1. LuZn₂Ga (Cmcm, no. 63): DFT (PBEsol) calculated band gap E_g 0.00 eV
2. Nb₂GeAs₃ (P-4m2, no. 115): r2SCAN+rVV10 calculated band gap E_g 0.00 eV
3. Ruddlesden-Popper Ba2ZrO4 (I4/mmm): MS1 calculated band gap E_g 3.54 eV
4. Cd₂Pb₃O₈ (C2/m, no. 12): SCAN+rVV10 calculated band gap E_g 0.37 eV
5. Rh₆Pt (C2/m, no. 12), -0.8% uniaxial strain parallel to [010]: hybrid DFT (HSE06) calculated band gap E_g 0.00 eV
6. GeTeS₄ (P2/m, no. 10), in the SnTeS₄ lattice: HSE06+D3(BJ) calculated band gap E_g 0.51 eV
7. C4H4Cl2 (P-1), at 1.5 GPa: evGW@r2SCAN calculated band gap E_g 5.53 eV
8. orthorhombic ZnSiN₂: hybrid DFT (HSE06) calculated band gap E_g 4.83 eV